Simulation summary

Task: estimate the DFT-PBEsol result for RhCoPt2 in R-3m.
Answer: longitudinal speed of sound in a polycrystal 5.073 km/s, transverse speed of sound in a polycrystal 2.682 km/s and elastic Debye temperature 373.2 K

Task: estimate the DFT-PBEsol result for Ir4NiPdSi4 in C2/m.
Answer: longitudinal speed of sound in a polycrystal 4.891 km/s, transverse speed of sound in a polycrystal 2.064 km/s and elastic Debye temperature 289.7 K

Task: estimate the DFT-PBEsol result for Al6Co5Cu in Cmmm.
Answer: longitudinal speed of sound in a polycrystal 6.729 km/s, transverse speed of sound in a polycrystal 3.546 km/s and elastic Debye temperature 522.8 K

Q: What does DFT-PBEsol give for Ba2GaSn6 in Fm-3m?
A: The longitudinal speed of sound in a polycrystal is 2.730 km/s, the transverse speed of sound in a polycrystal is 1.172 km/s and the elastic Debye temperature is 127.8 K.

Task: estimate the DFT-PBEsol result for ordered Cs0.5Rb0.5CdSb0.75As0.25 in I4mm.
Answer: longitudinal speed of sound in a polycrystal 2.537 km/s, transverse speed of sound in a polycrystal 1.437 km/s and elastic Debye temperature 147.9 K

Task: estimate the PET-OMat-S (machine-learned potential) result for ordered In0.3Ga0.3Al0.4P0.6Sb0.4 in Cm.
Answer: longitudinal speed of sound in a polycrystal 4.756 km/s, transverse speed of sound in a polycrystal 2.659 km/s and elastic Debye temperature 297.5 K

Task: estimate the MACE-MPA-0+D3(BJ) (machine-learned potential) result for AlC3In2N3Si3 in P31m.
Answer: longitudinal speed of sound in a polycrystal 7.905 km/s, transverse speed of sound in a polycrystal 4.416 km/s and elastic Debye temperature 644.3 K

Q: What does DFT-HSE06 give for Ti3Pd2PtIn3 in P-62m?
A: The longitudinal speed of sound in a polycrystal is 4.680 km/s, the transverse speed of sound in a polycrystal is 2.431 km/s and the elastic Debye temperature is 311.7 K.

Task: estimate the DFT-HSE06 result for ordered WMo2Al0.5Ga0.5 in Pmmm.
Answer: longitudinal speed of sound in a polycrystal 6.184 km/s, transverse speed of sound in a polycrystal 3.469 km/s and elastic Debye temperature 465.9 K

Q: What does DFT-PBEsol give for LaNi4Pt in Cmmm?
A: The longitudinal speed of sound in a polycrystal is 4.909 km/s, the transverse speed of sound in a polycrystal is 2.578 km/s and the elastic Debye temperature is 351.8 K.

Q: What does DFT-PBEsol give for Pt4Si4TiZr2 in Immm?
A: The longitudinal speed of sound in a polycrystal is 5.443 km/s, the transverse speed of sound in a polycrystal is 2.891 km/s and the elastic Debye temperature is 383.3 K.

Q: What does DFT-PBEsol give for Ti6W3CoNi2 in Cmmm?
A: The longitudinal speed of sound in a polycrystal is 5.282 km/s, the transverse speed of sound in a polycrystal is 2.547 km/s and the elastic Debye temperature is 351.1 K.

Q: What does DFT-PBEsol give for CuFePd2 in P4/mmm?
A: The longitudinal speed of sound in a polycrystal is 5.139 km/s, the transverse speed of sound in a polycrystal is 2.553 km/s and the elastic Debye temperature is 361.7 K.

Task: estimate the DFT-PBEsol result for MnFe2Pt8 in C2/m.
Answer: longitudinal speed of sound in a polycrystal 4.458 km/s, transverse speed of sound in a polycrystal 2.231 km/s and elastic Debye temperature 306.7 K

Q: What does DFT-PBEsol give for Ba2SrFe2SnO9 in P-3m1?
A: The longitudinal speed of sound in a polycrystal is 6.426 km/s, the transverse speed of sound in a polycrystal is 3.687 km/s and the elastic Debye temperature is 527.8 K.

Q: What does WC give for H6K2Pd in Fm-3m?
A: The longitudinal speed of sound in a polycrystal is 3.444 km/s, the transverse speed of sound in a polycrystal is 1.936 km/s and the elastic Debye temperature is 262.4 K.

Q: What does SevenNet-0+D3(BJ) (machine-learned potential) give for Ba3O5Si in P-43m?
A: The longitudinal speed of sound in a polycrystal is 4.771 km/s, the transverse speed of sound in a polycrystal is 2.429 km/s and the elastic Debye temperature is 305.7 K.

Q: What does MACE-MPA-0 (machine-learned potential) give for normal spinel Mg2O4Sn in Fd-3m?
A: The longitudinal speed of sound in a polycrystal is 7.103 km/s, the transverse speed of sound in a polycrystal is 3.789 km/s and the elastic Debye temperature is 556.3 K.
Measurements on Mg2O4Sn (Fd-3m) find a longitudinal speed of sound of 6.83 km/s (spinel, polycrystal) and a transverse speed of sound of 3.91 km/s (spinel, polycrystal).

Task: estimate the DFT-PBEsol result for Y5Ir2O12 in C2/m.
Answer: longitudinal speed of sound in a polycrystal 6.043 km/s, transverse speed of sound in a polycrystal 3.129 km/s and elastic Debye temperature 443.3 K

Q: What does DFT-PBEsol give for Ge5SnV3 in C2?
A: The longitudinal speed of sound in a polycrystal is 5.869 km/s, the transverse speed of sound in a polycrystal is 3.514 km/s and the elastic Debye temperature is 468.7 K.

Task: estimate the DFT-PBEsol result for Co3Ni in R-3m.
Answer: longitudinal speed of sound in a polycrystal 6.549 km/s, transverse speed of sound in a polycrystal 3.597 km/s and elastic Debye temperature 547.0 K

Q: What does PET-OMAD-S (machine-learned potential) give for Ga4Al4AsPSb6 in Cm?
A: The longitudinal speed of sound in a polycrystal is 4.398 km/s, the transverse speed of sound in a polycrystal is 2.453 km/s and the elastic Debye temperature is 271.1 K.

Task: estimate the MACE-MPA-0 (machine-learned potential) result for ordered Al0.25In0.25Ga0.5P0.25Sb0.75 in Pm.
Answer: longitudinal speed of sound in a polycrystal 4.085 km/s, transverse speed of sound in a polycrystal 2.219 km/s and elastic Debye temperature 240.2 K

Q: What does DFT-PBEsol give for FeHZr in Pmma?
A: The longitudinal speed of sound in a polycrystal is 5.730 km/s, the transverse speed of sound in a polycrystal is 2.878 km/s and the elastic Debye temperature is 430.2 K.

Task: estimate the DFT-r2SCAN result for ordered BaMg0.75Cd0.25 in Im-3m.
Answer: longitudinal speed of sound in a polycrystal 2.955 km/s, transverse speed of sound in a polycrystal 1.737 km/s and elastic Debye temperature 166.3 K

Task: estimate the N12 result for Sr4O3 in P-43m.
Answer: longitudinal speed of sound in a polycrystal 4.155 km/s, transverse speed of sound in a polycrystal 1.968 km/s and elastic Debye temperature 222.9 K

Task: estimate the DFT-HSE06 result for Au3S4Ta in P-43m.
Answer: longitudinal speed of sound in a polycrystal 2.931 km/s, transverse speed of sound in a polycrystal 1.647 km/s and elastic Debye temperature 183.0 K

Q: What does DFT-PBEsol give for InGa3AlP5 in Imm2?
A: The longitudinal speed of sound in a polycrystal is 5.991 km/s, the transverse speed of sound in a polycrystal is 3.402 km/s and the elastic Debye temperature is 407.1 K.

Q: What does DFT-HSE06 give for Fe3Co3NiPt in C2/m (remark: doubtful: it relaxed to a cell whose proportions differ from the given one's by over 8%)?
A: The longitudinal speed of sound in a polycrystal is 4.839 km/s, the transverse speed of sound in a polycrystal is 2.378 km/s and the elastic Debye temperature is 341.1 K.

Task: estimate the DFT-r2SCAN result for LT-GePtTi.
Answer: longitudinal speed of sound in a polycrystal 5.079 km/s, transverse speed of sound in a polycrystal 2.600 km/s and elastic Debye temperature 333.8 K

Q: What does DFT-PBEsol give for CuPt4RhTi6 in I4/mmm?
A: The longitudinal speed of sound in a polycrystal is 5.125 km/s, the transverse speed of sound in a polycrystal is 2.582 km/s and the elastic Debye temperature is 352.2 K.

Task: estimate the DFT-PBEsol result for ordered Mg0.875Zn0.125Se0.125Te0.875 in Pmm2.
Answer: longitudinal speed of sound in a polycrystal 3.764 km/s, transverse speed of sound in a polycrystal 1.817 km/s and elastic Debye temperature 192.2 K